Calculated properties

the reaction Mo(N(CH3)2)(NH3)* → Mo(N(CH3)2)* + NH3* on Mo/N-terminated β-Mo2N(001); rev-vdW-DF2; r(Mo···N) of the scissile bond in the transition structure: 2.96 Å; abs(ν$_{imag}$) at the TS, rigid slab: 47 cm⁻¹; transition-state net Bader charge of the adsorbate: -0.23 e; zero-point energy contribution to the forward activation barrier: -0.04 eV
Mo((CH$_3$)$_3$CN)* → Mo* + (CH$_3$)$_3$CN* on Mo(110); rev-vdW-DF2 (remark: the saddle has no imaginary mode on a rigid slab; the barrier may be far too high, as the path may not begin at the reactant's lowest pose); r(Mo···N) of the scissile bond in the transition structure: 2.94 Å; transition-state net Bader charge of the adsorbate: -0.90 e; zero-point energy contribution to the forward activation barrier: -0.02 eV